At the HSE06 on r²SCAN geometries level, an In atom (neighbours O at 2.09, 2.11, 2.14, 2.17 and 2.21 Å; nearest metal Zn at 3.12 Å; 5.17 Å from the defect) at an O vacancy (charge +1; the missing O was bonded to 1 In, 1 Ga and 1 Zn; nearest metals In at 1.9 Å, Zn at 2.1 Å, Ga at 2.3 Å, In at 3.0 Å and In at 3.4 Å) in InGaZnO4 in the amorphous phase (remark: not checked against measurements; a learned potential made the glass; it may ionize in a larger cell; this method's Ga and In couplings were 30 to 70% too small in two measured radicals; the isotropic part lacks core polarization; this form is never the stable one in HSE06) shows an isotropic hyperfine parameter a for In-115 of 103 MHz, a principal ¹¹⁵In hyperfine coupling constant of least magnitude of 101 MHz, an A_mid(¹¹⁵In) (hyperfine principal value of intermediate magnitude) of 101 MHz and a ¹¹⁵In hyperfine interaction along the principal axis of strongest coupling of 105 MHz.